The etch step NF3(g) → F (on 1 Al) + NF2 (on 1 O), with the surface's O-Al and O-Al formed (NF3 breaking its N-F bond) on clean α-Al<sub>2</sub>O<sub>3</sub>(0001) (1.37 nm² cell) was studied in transition-state theory on RPBE//r2SCAN+rVV10 (remark: not checked against measurements; a lower path may exist), where its log10 of the rate per empty site in s⁻¹ for gas-phase reactant at 1 Torr crossing the barrier at 25 °C equals -2.2, its log10 of the rate per empty site in s⁻¹ for gas-phase reactant at 1 Torr crossing the barrier at 250 °C equals -0.3 and its log10 of the rate per empty site in s⁻¹ for gas-phase reactant at 1 Torr crossing the barrier at 600 °C equals 0.9.
The (Va<sub>N</sub> + Ge<sub>Ga</sub>) complex in gallium(III) nitride (GaN) (net spin 0 μB at charge +2 and 1 μB at charge +1, in a metastable form at charge +1) was studied in hybrid DFT (HSE06) (remark: the pair isn't bound at some charges; such energies were too low in their lab check), where its classical (Franck-Condon) emission energy for radiative electron capture at charge +2 equals 0.20 eV, its Franck-Condon photoionization energy for electron release from charge +1 equals 1.72 eV, its vertical photoluminescence energy for hole capture at charge +1 equals 1.49 eV and its optical ionization energy (vertical) for hole detrapping from charge +2 equals 3.02 eV.
Vacancy-mediated migration of tin in hafnium monocarbide (HfC) (Fm-3m) (on C's site, paired with a vacancy of C) was studied in optB86b-vdW on r2SCAN geometries (remark: the same calculation in r2SCAN missed its lab check), where its extrinsic diffusion activation energy (fixed vacancy concentration) equals 3.38 eV.
an added Ru atom in a-Hf<sub>2</sub>Si<sub>2</sub>O<sub>5</sub>N<sub>2</sub> (charge +1, mean over cells) was studied in DD-PBE0 on r2SCAN geometries (remark: not checked against measurements; a learned potential made the glass; a lower path may be missing; an electronic state is unsure), where its energy barrier to migrate 10 Å from the most stable site equals 2.39 eV.
an O vacancy with added N near the interface of amorphous Al<sub>2</sub>O<sub>3</sub> on SnO(001) (1.1 Å into the amorphous Al2O3 from interface 1) was studied in HSE06+D3(BJ) (remark: one site in one model; not checked against measurements), where its binding energy with respect to free atomic nitrogen (positive if favorable) for a Fermi level at the SnO valence band edge equals 6.24 eV, its energy released on binding a free N atom with the Fermi level in the middle of the SnO band gap equals 6.36 eV and its BE w.r.t. free N atom (positive = bound, E<sub>F</sub> at SnO CB edge) equals 6.48 eV.
the germanium interstitial (Ge_i) in the vicinity of the interface between HfO<sub>2</sub>/SiO<sub>2</sub> and Si<sub>0.75</sub>Ge<sub>0.25</sub>(001) coherently strained to silicon (1.4 Å into the amorphous SiO2 from interface 4, the lower (001) face of Si0.75Ge0.25 against SiO2, bonded to 3 O at charge +2, bonded to 1 H + 1 O + 2 Si at charge 0) was studied in HISS (remark: one site in one model; one charge is only metastable; the defect moves or rebonds away from this site; not converged with the cell's size; its depth differs with its charge; the same calculation in HSE06 missed its lab check), where its trap energy E<sub>T</sub> − E<sub>V</sub> for the +1/0 transition, with respect to the Si<sub>0.75</sub>Ge<sub>0.25</sub> valence band equals -2.14 eV.
Within HSE06 on r2SCAN geometries, an O atom (bonded to 1 In, 1 Ga and 1 Zn; 3.33 Å from the defect) at interstitial H (charge -1; as H on metal; nearest metals In at 1.9 Å, Ga at 1.9 Å, Zn at 2.6 Å, Ga at 2.8 Å and Zn at 3.1 Å) in amorphous phase of In-Ga-Zn-O with 1:4:1 cation stoichiometry (remark: such values missed their lab check; a learned potential made the glass; usually not the lowest form at this charge; includes a lasting rearrangement of the glass) is found to have an electric quadrupole coupling constant C_Q of the O-17 nucleus of 5.33 MHz.
An ordered monolayer of the carboxylic acid C13H26O2 (R-COOH → RCOO* + H*, R = dodecyl, H* on a surface anion) on bare AlN(10-10) (4.32 molecules per nm², 2 per cell) was studied in BEEF-vdW on rev-vdW-DF2 geometries (remark: this kind of calculation missed its lab check; such changes were mostly too negative), where its work function change upon coating (vacuum level shift, no band bending) equals -0.39 eV.
Within vdW-DF2, WCl<sub>5</sub> adsorbate on the unpassivated Ta-terminated θ-TaN(0001) surface (coverage 1.12 per nm², intact) (remark: partly dissociated, with a bond stretched by over 18%; the surface is metastable, as it has a lower form; at best metastable, as a reacted form is lower in r2SCAN+rVV10) is found to have a shortest bond from adsorbate W to surface Ta of 2.68 angstrom.
Within DFT (r2SCAN), Mo substituting for Co at the coincidence interface of Si-terminated CoSi2(111) with Ru(0001) (one solute atom per 0.86 nm², matched at 7:13 surface cells, rotated by 5.2°, Ru strained by 2% and 2%) (remark: not checked against measurements; an idealized interface, with no sites tried inside the Ru) is found to have a segregation energy from its most stable form, off the lattice sites beside an empty Co site, in bulk CoSi2 (negative if bound) (most stable site) of -1.68 eV.
Within transition-state theory on ωB97M-V//r2SCAN+rVV10, the reaction OH* + EtOH → OEt* + H2O (surface group's replacement) on hydroxylated β-Ga2O3(010), with 5.8 terminal OH and 5.8 bridging OH per nm² (1.37 nm² cell) (remark: not checked against measurements; the barrier may be largely the molecule's release from another site; the products lie above the transition state) is found to have a log10(k/s⁻¹) from the adsorbed state at 400 °C of 7.4.
Within r2SCAN+rVV10, the reaction S-S + HCl → S-Cl + H-S of one molecule with one S-S bond in GeS<sub>2</sub> glass (at one 2.05 Å bond picked for a low transition state, with the attacked S bonded to 1 S and 1 Ge, and the leaving S to 1 S and 1 Ge at an angle of 100° to the bond, at the transition state) (remark: a learned potential made the glass; the highest of 2 saddles; the attacked bond doesn't fully break) is found to have a net Bader charge of the sulfur atom under attack of -0.17 e, a partial charge (Bader) on the leaving S of -0.04 e, a Bader charge on the Cl atom of the molecule of -0.55 e and a Bader charge of the transferred hydrogen of 0.05 e.
Within PBEsol ΔSCF on r2SCAN+rVV10 geometries, an F atom (in C5HF6O2; bonded to C; one of 6 alike) of reacted hexafluoroacetylacetone (enol) (split into C5HF6O2 (on Zn) and H (on O)) on pristine (10-10)-oriented slab of wurtzite-phase ZnO (coverage 0.75 per nm²) (remark: not checked against measurements; other products may be lower) is found to have a core-level F 1s binding-energy shift relative to F bonded to C in gaseous Hhfac, a mean over 6 such atoms of -1.54 eV.
Within hybrid DFT (HSE06), In on Sn's site next to N on O's site in rutile SnO2 (P42/mnm) (charge +3, spin 1/2, about C1 symmetry) is found to have a total spin population on the In atoms of 0.02 electrons, a total spin population on the N atoms of 0.60 electrons, a total spin population on the O atoms of 0.36 electrons and a total spin population on the Sn atoms of 0.02 electrons.
one Rb interstitial in porous carbon-doped oxide (SiCOH) with a methyl-to-Si ratio of 2/3 (charge 0, mean over cells' lowest sites) was studied in PBEsol on r2SCAN geometries (remark: not checked against measurements; the glass is a bond-switching model; charge or spin leaves the guest in some cells), where its insertion energy relative to bulk Rb equals 0.41 eV and its dissolution energy with respect to a free Rb atom equals -0.42 eV.
Within harmonic transition-state theory on optB88-vdW//rev-vdW-DF2, the reaction Zr(N(CH3)2)2* → Zr(N(CH3)2)* + N(CH3)2* on Al-terminated D023-ZrAl3(110) (remark: the same calculation in rev-vdW-DF2 missed its lab check on barriers; a much lower path may exist; no saddle was found on the path) is found to have a log10 of the forward rate constant in s⁻¹ at 200 °C of 2.4, a log10 of the forward rate constant in s⁻¹ at 300 °C of 4.3, a log10 of the forward rate constant in s⁻¹ at 400 °C of 5.7 and a log10 of the backward rate constant in site⁻¹ s⁻¹ at 300 °C and unit coverages of 4.1.